Computed values

NaGaH3 (C2/m) by r2SCAN => volume 13.3 Å³ per atom
SnPtIrLaGe (P4/nmm) by PBE => formation energy per atom -0.86 eV per atom